DFT results

A titanium-on-hafnium substitution next to a tin-on-hafnium substitution in m-HfO$_{2}$ was studied in r2SCAN, where its lowest energy found relative to the nearest pair (charge 0, 4.54 Å apart) equals 0.04 eV.
Within r2SCAN, a zinc-on-gallium substitution next to an indium-on-gallium substitution in GaN (gallium nitride) is found to have a lowest energy found relative to the nearest pair (charge -1, 4.5 Å apart) of -0.03 eV.
An aluminum-on-silicon substitution next to an aluminum-on-silicon substitution in zinc-blende SiC was studied in r2SCAN, where its lowest energy found relative to the nearest pair (charge -2, 4.36 Å apart) equals -0.17 eV.